DFT results

dissociation of adsorbed CoI₂ into adsorbed CoI and I on the Al/Co-terminated CoAl(110) surface / rev-vdW-DF2 / Co-I distance in the transition state (breaking bond): 3.95 Å / magnitude of the transition state's imaginary frequency (rigid slab): 33 cm-1 / net Bader charge on the adsorbate in the transition state: -0.90 e / zero-point correction to the forward barrier: -0.01 eV